With PBEsol on HSE06 geometries, we obtain for O-site N complexed with Hf-site Sr (NO–SrHf) in hafnium oxide (No. 29) (charge 0, spin 1/2, on the O site with 3 Hf at a mean 2.10 Å, about C1 symmetry, nucleus: Hf with 6 O at 1.99 to 2.25 Å and 1 N at 2.16 Å, 2.16 Å from the atom with the most spin) (remark: the electron may be partly the host's own; the isotropic part lacks core polarization) an isotropic ¹⁷⁷Hf hyperfine coupling a of -12.4 MHz and an axial ¹⁷⁷Hf hyperfine coupling b (A∥ = a + 2b) of -0.42 MHz.